Calculated properties

[r2SCAN+U, scaled to measurement] BaCdZnF6 (space group Cmc21), ion: Mn2+, site: Cd: Mn²⁺ emission energy (r2SCAN+U) = 2.18 eV